Simulation summary

ordered KBr0.5Cl0.5 in Cmmm | GGA-PBEsol | minimum optical phonon frequency ω_min at the Γ point (imaginary modes negative): 15.75 cm⁻¹ | average electronic part of the relative permittivity: 1.972 | long-wavelength index of refraction (isotropic average): 1.404